{"compound": "La2AgCu3", "space_group": "Fmmm, orthorhombic", "system": "Au incorporated on the Ag sublattice (Au(Ag)), substitution level 1/6", "method": "r²SCAN", "ΔE_sub [eV]": -1.19}
{"compound": "CrCo7", "space_group": "Fm-3m, cubic", "system": "Mo incorporated on the Cr sublattice (Mo(Cr)), substitution level 1/4", "method": "MS0", "remark": "doubtful: it includes the strain energy of another functional's geometry", "ΔE_sub [eV]": 0.02}